First-principles data

| compound | symmetry | system | method | result |
|---|---|---|---|---|
| tetragonal MnFeGe₂ | P4/mmm | - | r2SCAN | cell volume per atom 14.2 A^3/atom |
| Ta4V13Cr3B16 | Pmmm | - | r2SCAN | bulk modulus 257 GPa |
| orthorhombic Mn₂AlGe₂ | Cmmm | - | r2SCAN | cell volume per atom 16.9 A^3/atom |
| tetragonal Ti₆VTc₃O₂₀ | I4₁md | - | r²SCAN+U | energy by which the lowest altermagnetic ordering is favored over its best non-AM competitor 2.9 meV per magnetic atom; mean altermagnetic spin-splitting energy ⟨ΔE⟩ 0.064 eV; maximum altermagnetic spin splitting 0.47 eV |
| monoclinic BiPO₄ (bismuth phosphate) | C2/c | (121̄) surface | r2SCAN | surface formation energy 0.65 J/m2 |
| Y5Ge | Pnma | - | r2SCAN | magnetic moment 0.44 Bohr magnetons per atom |
| hexagonal PaMo₃O₁₀ | P6mm | - | r²SCAN+U, by a search for non-collinear orders | net magnetisation with non-collinear spins allowed 3.00 μB per formula unit |
| orthorhombic TaVMn | Imma | - | r²SCAN+rVV10 | maximum on-site magnetic moment 1.85 μ_B; net magnetization 0.00 T; abs(P(E_F)) 0.00 %; FM stabilisation energy against the most favourable competing order -13.3 meV per magnetic atom |
| Rb3Cr2Se4 | C2/c | - | HSE06 | calculated bandgap 0.76 eV |
| cubic V₃Ni₂Ge | Fd3̄m | - | r2SCAN | magnetic moment 0.87 Bohr magnetons per atom |
| trigonal Sb₂B₃N₃TeI | P321 | - | r²SCAN+rVV10 | mass density 4.46 g cm⁻³; energy above the convex hull of competing phases 31 meV per atom; cohesive energy 5.18 eV/atom |
| Mn2O(PO4) | C2/c | - | r²SCAN+U | mass density 4.04 g cm⁻³ |
| triclinic Sr₃NiZn₂Sb₄ | P1̄ | - | r2SCAN | ΔE_f -0.78 eV/atom |
| triclinic Ga₂TaSe₅ | P1 | - | r²SCAN+rVV10 | maximum on-site magnetic moment 0.26 μ_B; net magnetization 0.00 T; abs(P(E_F)) 0.00 %; FM stabilisation energy against the most favourable competing order -19 meV per magnetic atom |
| orthorhombic CoPd₅Ge₃ | Amm2 | - | r2SCAN | magnetic moment 0.15 Bohr magnetons per atom |
| trigonal Rh₂SbTe₆ | P3̄1m | - | r²SCAN+rVV10 | cell volume per atom 26.3 A^3/atom |